Simulation summary

orthorhombic Mg1 Mn1 S4 V1 (Imm2)
functional: r²SCAN
vibrational free energy (50 K): 42 meV/atom
vibrational free energy (100 K): 40 meV/atom
vibrational free energy (200 K): 26 meV/atom
vibrational free energy (298 K): 3 meV/atom
vibrational free energy (600 K): -108 meV/atom
vibrational free energy (1000 K): -315 meV/atom